Calculated properties

- YPd2Au8, (100) film, about 7 Å thick (on the ordered crystal's own axes): DFT (PBEsol) (remark: doubtful) density of electronic states g(E) within roughly 0.2 eV on either side of the Fermi level 0.434 states/eV per atom
- Fe6 Ni2 Pt1(001) surface (C2/m), t_film = 10.5 Å: hybrid DFT (HSE06) density of electronic states g(E) within roughly 0.2 eV on either side of the Fermi level 0.323 states/eV per atom, spin polarization near the Fermi level -12.31 %, largest single-site spin moment (m_max) 3.280 μ_B